DFT results

Pt$_5$Al$_3$ [Cmmm, no. 65]; HSE06; volume: 14 Å³/atom
Zr2VSi2 [P4/mbm]; GGA-PBEsol; volume: 17 Å³/atom
Ba$_2$SbAsO$_6$ [Cm, no. 8]; GGA-PBEsol; volume: 15 Å³/atom
NpPt [Cmcm, no. 63], (001) in-plane biaxial strain of +3%; GGA-PBEsol; volume: 22 Å³/atom